First-principles data

Compound; System; Functional; Calculated band-gap energy (at the transition state) [eV]
wurtzite AlN co-doped with Zn (8.33% of cation sites) and Si (8.33% of cation sites); unstressed, one Al₄₀Zn₄Si₄N₄₈ SQS, +P to −P along the lowest unconstrained path located, 48 f.u. switched; HSE06 on r2SCAN+rVV10 geometries; 4.37